Compound, Space group, System, Method, Remark, Result
a-In–Ga–Zn–O with cation ratio In:Ga:Zn = 3:2:1, -, "O atom (bonded to 2 In and 1 Ga at 1.83 to 2.11 Å), undefected host, quenched structure no. 1", HSE06 on r²SCAN geometries, "such values missed their lab check; a learned potential made the glass; the sign means little, as η is near 1", ¹⁷O quadrupolar coupling constant C_Q -4.52 MHz
polar orthorhombic (Pca21) Hf0.5Zr0.5O2 with Be on 6.25% of the cation sites and compensating vacancies on 3.12% of the O sites, -, "stress-free, one quasi-random Hf15Zr15Be2O62 cell, single domain, axis 1 the long one and 3 along the polarization as counted from fluorite", r2SCAN meta-GGA, not checked against measurements, elastic constant C11 315 GPa; elastic constant C22 375 GPa; elastic constant C33 392 GPa; elastic constant C23 129 GPa; elastic constant C13 104 GPa; elastic constant C12 123 GPa
slab of Ge(111) whose top-layer atoms are each capped with one H, -, "etch step (*Ge)3GeH + HF(g) → (*Ge)3GeF + H2(g) (HF replacing H), supercell cross-section 1.25 nm²", r²SCAN+rVV10, -, bond length d_Ge–F in the product for the bond formed in the reaction 1.77 Å
wurtzite Al0.83Sc0.17N with Lu on 8.33% of the cation sites, -, "stress-free, one quasi-random Al36Sc8Lu4N48 cell, uniform polarization reversal through the layered hexagonal structure", r²SCAN+rVV10, not checked against measurements, "ΔEsw (switching barrier) 139.3 meV per formula unit; end-point energy difference of the switching path (final minus initial) at fixed dopant arrangement 3.9 meV per formula unit; ferroelectric polarization Ps along c, half of the total reversal 2P_s 116.0 μC/cm2"
amorphous In-Ga mixed oxide with a molar In-to-Ga ratio of 3:1, -, "O atom (bonded to 4 In; 3.22 Å from the defect) at an O vacancy holding one H (charge -1; as H on metal; the missing O was bonded to 3 In and 1 Ga; nearest metals Ga at 1.6 Å, In at 2.3 Å, In at 2.6 Å, In at 3.0 Å and In at 3.6 Å)", HSE06 on r²SCAN geometries, "such values missed their lab check; a learned potential made the glass; it may ionize in a larger cell; metals trap two of the electrons, and in HSE06 such forms are almost never as stable as charge +1", ¹⁷O quadrupolar coupling constant C_Q -2.46 MHz
gas-phase dissociative ionization e⁻ + BMe3(AsH3) → BMe3⁺ + AsH3 + 2 e⁻, -, -, CCSD(T)//ωB97X-D3(BJ), not checked against measurements, thermochemical onset at 0 K 10.00 eV
gaseous Rh(hfac), -, name: (hexafluoroacetylacetonato)rhodium, ωB97M-V//ωB97X-D3(BJ), a ground state's spin is unsure, cation relaxation energy (E_relaxed − E_neutral geometry) -0.65 eV
orthorhombic Hf0.5Zr0.5O2(100) on amorphous SiO2, -, O atom (bonded to 2 Hf at 2.13 to 2.22 Å and 2 Zr at 2.20 to 2.26 Å; 4.9 Å from the defect's centre; 2.4 Å into the orthorhombic Hf0.5Zr0.5O2 from the interface) at an O vacancy (charge 0; 2.1 Å into the amorphous SiO2 from the interface) in a stack, r²SCAN ΔSCF on HSE06 geometries, atoms' shifts narrowly missed their lab check; one small model of the interface; the alloy is an ordered stand-in, O 1s binding energy shift with respect to the same atom without the defect -0.02 eV
gas-phase reaction SiH3N(C(CH3)(NCH3))(CH3) → CH3NC(CH3)NCH2 + SiH4, -, -, CCSD(T)//PBE0-D3(BJ), not checked against measurements, "heat of reaction, ΔH, at 298 K 165.5 kJ mol⁻¹"
gaseous Zn(SH), -, name: (sulfanyl)zinc, ωB97M-V//ωB97X-D3(BJ), -, cation relaxation energy (E_relaxed − E_neutral geometry) -0.07 eV; ΔE for anion relaxation from the neutral equilibrium structure -0.17 eV
Mo3Al, Pm-3n, -, PBEsol on rescaled r²SCAN geometries, not checked against measurements, ballistic conductance per cross-sectional area of the bulk crystal for [1-21] transport at 300 K 0.506 ×10¹⁵ S/m²
the reaction W(cyclo[CCHCHCHCHCH])* → W* + cyclo[CCHCHCHCHCH]* on Si-terminated tetragonal WSi2(112), -, -, harmonic transition-state theory on RPBE//rev-vdW-DF2, "only an estimate, as no saddle converged", "log10 of the rate constant of the forward reaction in s⁻¹ at 200 °C -1.9; log10 of the rate constant of the forward reaction in s⁻¹ at 300 °C 0.9; log10 of the rate constant of the forward reaction in s⁻¹ at 400 °C 2.8; log10 of the reverse rate constant in s⁻¹ at 300 °C, per site at unit coverages 9.4"
amorphous Al2O3 with 7.2 OH groups/nm², -, "Si atom (in I3Si; bonded to 3 I, and to O of the surface) of reacted SiI4 (split into I3Si (on O) and I (with no bond to the surface)), surface coverage 0.90 nm⁻²", HSE06 ΔSCF on r²SCAN+rVV10 geometries, "not checked against measurements; one small patch, and a learned potential made the glass; the surface is metastable, as it has a lower form; other products may be lower", ΔEB(Si 2p3/2) relative to Si bound to 4 I in SiI4(g) -0.96 eV
gaseous InH2Me⁻, -, "doublet, anion of: dihydrido(methyl)indium", ωB97X-D3(BJ), -, In(center)–H(ligand) distance 1.793 Å; indium–carbon distance 2.225 Å; C–In–H angle 110 deg; angle between two In–H bonds 111 deg
freestanding (001)-oriented monoclinic HfO2 (P21/c) thin film with a thickness of 12 cation layers, -, without adsorbed species, r²SCAN+rVV10, not checked against measurements, diagonal component of the surface stress tensor along the 5.09 Å cell edge (tension positive) 3.12 N/m; surface stress component perpendicular to the 5.09 Å axis (positive in tension) 4.00 N/m; absolute shear surface stress along the 5.09 Å lattice vector 5.69 N/m
electron-impact cracking of LaBr3 gas to LaBr2⁺ + Br + 2e⁻, -, -, CCSD(T)//ωB97X-D3(BJ), not checked against measurements, thermochemical onset at 0 K 10.61 eV